Calculated properties

Formula & Symmetry & Case & Functional & ΔH$_{f}$ [eV/atom] & experiment \\
\hline
CeReCl$_{7}$ & P4$_{2}$/mmc, no. 131 & - & r²SCAN+U & -1.46 & - \\
Sr3Cu2O4 & Cmcm & - & r2SCAN & -2.11 & - \\
CaSi$_{10}$N$_{14}$ & P3m1, no. 156 & - & r2SCAN & -1.08 & - \\
AuAlWO6 & C2/m & - & r²SCAN+rVV10 & -2.00 & - \\
Sr$_{5}$CaRu$_{3}$H$_{18}$ & Imm2, no. 44 & - & r2SCAN & -0.70 & - \\
SrMo2O6 & Pbcn & - & r2SCAN & -2.43 & - \\
MgPNS$_{2}$ & P$\bar{3}$, no. 147 & - & r²SCAN+rVV10 & -0.76 & - \\
Mg$_{2}$SnGeO$_{6}$ & P$\bar{3}$1c, no. 163 & no spin & r²SCAN+U+rVV10 & -2.42 & - \\
Zn$_{2}$AlO$_{2}$(AsO$_{4}$) & Pma2, no. 28 & - & r²SCAN+rVV10 & -2.02 & - \\
LiNiMo2N4 & Pbcm & - & PBEsol & -0.54 & - \\
RuSi$_{3}$ & P$\bar{1}$, no. 2 & - & r2SCAN & -0.31 & - \\
In2Si & P-3m1 & - & r2SCAN & 0.01 & - \\
NbO$_{2}$F & P4mm, no. 99 & - & r2SCAN & -3.03 & - \\
YBiIrO$_{5}$ & P$\bar{4}$m2, no. 115 & - & r²SCAN+rVV10 & -1.97 & - \\
CuFeCrO$_{3}$ & P$\bar{1}$, no. 2 & - & r²SCAN+U & -1.63 & - \\
GaAl$_{2}$MoTe$_{6}$ & P1, no. 1 & - & r²SCAN+rVV10 & -0.40 & - \\
CdGe$_{5}$Mo$_{2}$O$_{12}$ & P312, no. 149 & - & r²SCAN+U & -1.70 & - \\
TlRuO$_{3}$ & R$\bar{3}$, no. 148 & - & HSE06 & -0.90 & - \\
ZrTaV$_{2}$Se$_{6}$ & R$\bar{3}$, no. 148 & - & r²SCAN+rVV10 & -1.09 & - \\
SrCa$_{3}$Mn$_{4}$O$_{12}$ & Pmc2$_{1}$, no. 26 & - & r2SCAN & -2.61 & - \\
ZnZrO3 & P63mc & - & r2SCAN & -2.76 & - \\
Ni$_{9}$Ge & R$\bar{3}$m, no. 166 & - & r2SCAN & -0.08 & - \\
Bi$_{3}$InTe$_{6}$ & P2$_{1}$/c, no. 14 & no spin & r²SCAN+rVV10 & -0.30 & - \\
Ga$_{3}$WN$_{5}$ & Pc, no. 7 & - & r2SCAN & -0.50 & - \\
Cu$_{2}$MoO$_{5}$ & I4$_{1}$/a, no. 88 & - & r2SCAN & -1.37 & - \\
Fe$_{4}$Rh$_{3}$Ir$_{9}$ & P4/mmm, no. 123 & - & r2SCAN & -0.10 & - \\
SrO & I$\bar{4}$3d, no. 220 & - & r2SCAN & -2.64 & SrO (Fm-3m): formation enthalpy = -141.1 kcal/mol (298 K) \\
Mn$_{3}$Fe$_{4}$ & I4/mmm, no. 139 & - & r2SCAN & 0.06 & - \\
Ca2TiF6 & Pmmn & - & r²SCAN+U & -3.95 & - \\
Fe3Ru4Ga & Im-3m & - & r2SCAN & -0.08 & - \\
ZrV$_{2}$S$_{5}$ & C2/m, no. 12 & - & r²SCAN+rVV10 & -1.41 & - \\
CoFe3Sc3SnO12 & P63mc & - & r²SCAN+U & -2.50 & - \\